Calculated properties

ZrNb2Ti3Ge2Si (Amm2) by r²SCAN → DOS within ~0.4 eV of E_F 0.496 states/eV per atom, ΔE_mix vs. P-62m Zr3Ti3Ge2Si and P-62m Nb3Ti3Ge2Si -12.12 meV/atom
Sc4TiAl3 (P4/mmm) by PBEsol → DOS within ~0.4 eV of E_F 0.783 states/eV per atom, spin polarization around the Fermi energy 8.28 %, maximum local spin moment 1.653 μB
CaCu4As2 (R-3m), Zn dopant on a Cu site (next to 4 As and 6 Cu), 1 in 16 by PBEsol → DOS within ~0.4 eV of E_F 0.203 states/eV per atom
TiTaRu2 (Cmmm) by r²SCAN → DOS within ~0.4 eV of E_F 0.955 states/eV per atom